Simulation summary

At the r2SCAN meta-GGA level, Zr5Ru (C2/m) shows a color coordinate L* of 79, a CIE 1976 a* coordinate of 0.00, a CIELAB b* of 1 and a metric chroma C*ab of 1.
At the r2SCAN meta-GGA level, Pd4AuHgAs (P4/mmm) shows a color coordinate L* of 81, a CIE 1976 a* coordinate of 0.00, a CIELAB b* of 5 and a metric chroma C*ab of 5.
According to r2SCAN meta-GGA, La6Pt5Au (C2/m) has a color coordinate L* of 91, a CIE 1976 a* coordinate of -16, a CIELAB b* of 62 and a metric chroma C*ab of 64.
According to r2SCAN meta-GGA, Nb2CrFe (Fm-3m) has a color coordinate L* of 84, a CIE 1976 a* coordinate of 2, a CIELAB b* of 4 and a metric chroma C*ab of 5.
At the r2SCAN meta-GGA level, CaCuGaGe2 (I-4m2) shows a color coordinate L* of 79, a CIE 1976 a* coordinate of -5, a CIELAB b* of -1 and a metric chroma C*ab of 5.
According to r2SCAN meta-GGA, Zr2Mn2In (Cmmm) has a color coordinate L* of 79, a CIE 1976 a* coordinate of 0.00, a CIELAB b* of 2 and a metric chroma C*ab of 2.
According to r2SCAN meta-GGA, YCu2ZnGa (Imm2) has a color coordinate L* of 84, a CIE 1976 a* coordinate of 3, a CIELAB b* of 22 and a metric chroma C*ab of 22.
According to r2SCAN meta-GGA, ScAgAs2 (P4/nmm) has a color coordinate L* of 77, a CIE 1976 a* coordinate of 2, a CIELAB b* of 4 and a metric chroma C*ab of 5.
According to r2SCAN meta-GGA, Y3MgC4 (Immm) has a color coordinate L* of 70, a CIE 1976 a* coordinate of 1, a CIELAB b* of 11 and a metric chroma C*ab of 11.
According to r2SCAN meta-GGA, Ni12GeB5 (Immm) has a color coordinate L* of 81, a CIE 1976 a* coordinate of -1, a CIELAB b* of 4 and a metric chroma C*ab of 4.
At the r2SCAN meta-GGA level, BaCu2Au3 (P6/mmm) shows a color coordinate L* of 78, a CIE 1976 a* coordinate of 4, a CIELAB b* of 10 and a metric chroma C*ab of 10.
According to r2SCAN meta-GGA, MnPtGa (P-6m2) has a color coordinate L* of 75, a CIE 1976 a* coordinate of -1, a CIELAB b* of 1 and a metric chroma C*ab of 2.